Calculated properties

Task: estimate the ωB97M-V/SMD//B3LYP-D4 result for the aqueous oxidation of the Cd-Se bond of Cd(OH)(H2O)2-SeH (a cluster model of CdSe) by Br2 (3 further explicit waters, etchant at 1 mol/L, multistep oxidation) (remark: this method missed its lab check; a structure keeps a stray imaginary mode; includes the metal's uptake of water; the metal may hold too few waters).
Answer: electronic energy of the first intermediate relative to the separated reactants (with the bond whole and no new group other than water on the metal) -128.6 kJ/mol